First-principles data

Ta6MoN7 [P31] was studied in r²SCAN, where its net moment equals 0.00 μB per atom. Within r²SCAN+rVV10, Li3WCu3P4 [P-43m] is found to have a net moment of 0.00 μB per atom. CsNbTe3 [P63/mmc] was studied in r²SCAN+rVV10, where its net moment equals 0.00 μB per atom. Within r²SCAN+rVV10, SnVO4 [Cmmm] is found to have a net moment of 0.17 μB per atom. Within r²SCAN+rVV10, CaC2-type LaC2 is found to have a net moment of 0.00 μB per atom. Within r²SCAN, Rb2Zn3Mo6O16 [P-3m1] is found to have a net moment of 0.00 μB per atom. Within r²SCAN+rVV10, ordered Ga0.8Al0.2N [Cmc21] is found to have a net moment of 0.00 μB per atom. Within r²SCAN, RhPtSi2 [P21/m] is found to have a net moment of 0.00 μB per atom. Ni7IrAs7TeSe8 [P1] was studied in OFR2, where its net moment equals 0.00 μB per atom. Y2Os3Si5 [Pnnm] was studied in r²SCAN, where its net moment equals 0.00 μB per atom. Within r²SCAN, Ti4PtAuC3 [P21/m] is found to have a net moment of 0.00 μB per atom. Sr7Sn10As12 [P2/m] was studied in r²SCAN+rVV10, where its net moment equals 0.00 μB per atom.